Computed values

TiAu8 [I4/mmm], Pd substituting for Au (next to 11 Au and 1 Ti), 1 in 24 by DFT (r2SCAN) -> lattice constant a 8.858 Å, lattice constant c 3.965 Å, mean distance from the doped site to its 12 nearest neighbours 2.902 Å, change in volume per atom -0.641 %